PBE gives a rock-salt lead telluride(0 0 1) slab (9.6 Å slab) an electron affinity of 3.7 eV. As measured, PbTe (cubic, Fm-3m) has an electron affinity of 4.6 eV (298 K).
r2SCAN+D3(BJ) gives a freestanding sheet of W₄Se₇S (space group R3m, rhombohedral) (1L nanosheet) (remark: doubtful) an electron affinity of 3.6 eV.
PBE predicts that the (0001) surface of β-Ge3N4 (space group P63/m) (4.6 Å film) has an electron affinity of 5.5 eV.
PBEsol+D3(BJ) gives a Ga₂InPSb₂(1 0 0) slab (space group I4̄m2, tetragonal) (4.3 Å slab) an electron affinity of 4.0 eV.
PBE gives the (0 1 0) facet of gold(III) oxide (Au₂O₃) (space group Fdd2, orthorhombic) (6.4 Å slab) an electron affinity of 6.2 eV.
PBE+D3 gives the (11-20) surface of MgSiN2 (space group R3m) (9.2 Å film) an electron affinity of 3.1 eV.
HSE06@PBE gives a freestanding sheet of BiSbTe₃ (space group P2/m, monoclinic) (2 ML) an electron affinity of 4.2 eV.
HSE06 predicts that a (110) film of AlAs (about 8 Å thick, with Sb for the outermost As) has an electron affinity of 4.0 eV.
LDA gives a wurtzite zinc sulfide(101̄0) slab (6.7 Å slab) an electron affinity of 4.1 eV. As measured, ZnS (phase not stated) has an electron affinity of 3.9 eV (300 K).
PBEsol+D3(BJ) gives an Al₃As₂Sb(1 0 0) slab (space group Imm2, orthorhombic) (8.3 Å slab) an electron affinity of 4.1 eV.
r2SCAN+rVV10 gives the (010) surface of InGaAlP3 (space group Imm2) (4.0 Å film) an electron affinity of 3.7 eV.
PBE predicts that a ZnCd₃O₄(0 1 0) slab (space group C2/m, monoclinic) (4.9 Å slab) has an electron affinity of 4.9 eV.